With PBEsol on HSE06 geometries, we obtain for an Al–Nb defect pair (Al_Hf–Nb_Hf) in m-HfO2 (charge -1, spin 1/2, about C1 symmetry, nucleus: Nb with 7 O at 2.02 to 2.25 Å, part of the defect and with the most spin) (remark: transition-metal guests' couplings missed their lab check; the orbital term is left out, and may be large) an anisotropic hyperfine constant b of ⁹³Nb (A∥ = a + 2b) of 94.3 MHz.